Calculated properties

Within RPBE//rev-vdW-DF2, breakdown of CC(CF3)O already adsorbed on ruthenium (0001) into CF3CO* and adsorbed C (remark: not checked against measurements) is found to have a ΔE_rxn (species adsorbed separately) of 0.03 eV.

Within optB88-vdW//rev-vdW-DF2, the reaction SiCl3I* → SiCl2I* + Cl* on Si-terminated NiSi2(111) (remark: not checked against measurements) is found to have a ΔE_rxn (species adsorbed separately) of -1.13 eV.

The reaction O-H* + Ru(PhEt)(Et-chd) → O-Ru(Et-chd)(PhEt·H)* (Ru(PhEt)(Et-chd) = (1-ethyl-1,4-cyclohexadiene)(ethylbenzene)ruthenium) on amorphous WO3 with an OH density of 4.1 nm⁻², as a model of native W oxide (1.46 nm² cell) was studied in optB88-vdW//r2SCAN+rVV10 (remark: not checked against measurements; one patch of a glass that a learned potential made; the path runs on past a lower product), where its adsorbed-product state energy with respect to the isolated reactants equals -1.43 eV.

Within RPBE//rev-vdW-DF2, the bond scission of adsorbed SiF3 that gives SiF2* and F* on molybdenum (111) (remark: not checked against measurements) is found to have a ΔE_rxn (species adsorbed separately) of -0.16 eV.

Within optB88-vdW//r2SCAN+rVV10, the reaction O-H* + benzaldehyde → O-(benzaldehyde·H)* on amorphous SiO2 film surface with an areal OH density of 4.1/nm² (1.45 nm² cell) (remark: not checked against measurements; one patch of a glass that a learned potential made; the slab has a lower form) is found to have a reaction energy before product desorption, relative to the separated reactants, with the surface annealed of -1.01 eV.

SiH3OCH3_ads → SiH2OCH3_ads + H_ads on silicon-terminated NbSi2(10-12) was studied in rev-vdW-DF2 (remark: not checked against measurements; the surface itself rearranges), where its ΔE_rxn (species adsorbed separately) equals -0.60 eV.

Within r2SCAN+rVV10//rev-vdW-DF2, the reaction SiBr2CH3* → SiBrCH3* + Br* on Si-terminated HfSi(210) (axes b < c < a) (remark: not checked against measurements) is found to have a ΔE_rxn (species adsorbed separately) of -0.23 eV.

the dissociation of adsorbed C2H2 into 2 adsorbed CH on Ru/Si-terminated CsCl-type RuSi(110) was studied in optB88-vdW//rev-vdW-DF2 (remark: not checked against measurements), where its ΔE_rxn (species adsorbed separately) equals 0.45 eV.

the reaction Rh(acac)* + O* → Rh* + CH3C(O)2CHC(CH3)O* on Rh(211) (acac: acetylacetonate) was studied in rev-vdW-DF2 (remark: this method puts whole depositions too far uphill), where its ΔE_rxn (species adsorbed separately) equals 0.84 eV.

the reaction SiCl2N(C(CH3)(NCH3))(CH3)* → SiClN(C(CH3)(NCH3))(CH3)* + Cl* on Sc/Si-terminated ScSi(010) (axes c < a < b) was studied in rev-vdW-DF2 (remark: not checked against measurements; the program warned about an electronic state), where its ΔE_rxn (species adsorbed separately) equals -1.10 eV.

Within r2SCAN+rVV10//rev-vdW-DF2, the surface dissociation step Al(CH3)2BrCl* + * → Al(CH3)2Br* + Cl* on Al/Sc-terminated Al3Sc(111) (remark: this method puts whole depositions too far uphill) is found to have a ΔE_rxn (species adsorbed separately) of -0.36 eV.

the formation of dmap* and SiH2* from SiH2OCH(CH2N(CH3)2)(CH3)* on the NiSi(111) surface terminated by Ni and Si (dmap: 1-dimethylamino-2-propoxide) was studied in r2SCAN+rVV10//rev-vdW-DF2 (remark: not checked against measurements), where its ΔE_rxn (species adsorbed separately) equals -0.52 eV.